Within DFT (PBEsol), tetragonal Fe4Co3 (I4/mmm) is found to have an electronic density of states near the Fermi level (within about 0.2 eV) of 0.764 states/eV per atom, a degree of spin polarisation around EF of -61.40 % and a maximum site-projected spin moment of 2.693 Bohr magnetons.